{"compound": "Cs3MgH5 (110)", "space_group": "I4/mcm", "system": "terminated by a half layer of Cs2H2, with Cs beneath, from the bulk band edges", "method": "HSE06", "ionization potential [eV]": 3.75}
{"compound": "MgAu2F8 (011)", "space_group": "P2_1/c", "system": "F-terminated, with F, Au, F and F beneath, from the bulk band edges", "method": "r²SCAN", "ionization potential [eV]": 9.74}